First-principles data

formula  space group  functional  bulk modulus K [GPa]
magnesium cadmium cobalt oxide (Mg$_{2}$CdCo$_{4}$O$_{7}$)  R3m  MACE-MPA-0 (machine-learned potential)  130
titanium cobalt nickel germanide (TiCoNi$_{2}$Ge$_{2}$)  P4mm  PET-OMat-S (machine-learned potential)  141